1. tetragonal intermetallic MgSc3Au2 (P4/mmm), (110) facet, t_film = 9.7 Å: MS-B86bl computed band-gap energy 0.0 eV
2. β-ZnP2 (P21/c), B substituting for P (site 4 of 4), 1 in 16: MS1 (remark: doubtful: the moment doesn't fit the electron count, so bands are partly filled on this k-mesh) total magnetization of the cell 1.11 Bohr magnetons, largest on-site spin moment 0.175 Bohr magnetons
3. cubic intermetallic ScIrCoGa (F-43m): r2SCAN+rVV10 DOS within ~0.4 eV of EF 0.311 states/eV per atom
4. orthorhombic Ag2BiIn4SbTe4 (C222): BEEF-vdW Debye temperature ΘD from the average sound velocity 150.2 K
5. fcc copper: rSCAN DOS within ~0.4 eV of EF 0.282 states/eV per atom
6. La2InGa (Fm-3m), (110) surface, 13.5 Å film: rev-vdW-DF2 DOS within ~0.2 eV of EF 0.826 states/eV per atom
7. tetragonal intermetallic Mg4ZrAg5 (P4/mmm), (110) facet, t_film = 4.5 Å: HSE06 DOS within ~0.2 eV of EF 0.525 states/eV per atom
8. Sc2Pt3Al (R-3m), neutral Sc-on-Al antisite, 24-atom cell: GGA-PBEsol DOS within ~0.4 eV of EF 0.606 states/eV per atom
9. InGa5Bi6 (C2/m): r²SCAN mean In–neighbor distance (12 nearest neighbors) 3.367 Å, mean Ga–neighbor distance (12 nearest neighbors) 3.362 Å
10. Au6AgSn8 (R-3), (10-11) surface, 13.1 Å film: HSE06 (remark: doubtful: it includes the strain energy of another functional's geometry) surface formation energy 0.4 J/m2
11. InAl3P3Sb (R3m), neutral In vacancy, 32-atom cell, from the pure elements: vdW-DF2 (remark: doubtful: it includes the strain energy of another functional's geometry) defect formation energy 2.2 eV
12. rhombohedral intermetallic HfPd3 (R-3m), (0001) facet, t_film = 11.5 Å: LDA DOS within ~0.2 eV of EF 0.249 states/eV per atom
13. tetragonal Br6SeTl2 (I4/m), neutral Se-on-Br antisite defect (SeBr) (site 1 of 2), 36-atom cell, chemical potentials of the pure elements: LDA (remark: doubtful: it includes the strain energy of another functional's geometry) defect formation energy 2.2 eV
14. monoclinic intermetallic MnCo4Ni8 (C2/m), (100) facet, t_film = 3.9 Å: HSE06 magnetic moment 1.5 μ_B/atom
15. orthorhombic strontium gold phosphide (SrAuP) (Immm), (100) facet, t_film = 8.6 Å: r²SCAN E_vac − E_VBM 3.6 eV
16. triclinic lead tin selenide (PbSnSe2) (P-1), substitutional As on the Se site (AsSe) (next to 2 Pb and 4 Sn), site fraction 1/12: r²SCAN (remark: doubtful: it includes the strain energy of another functional's geometry) ΔE_sub 1.0 eV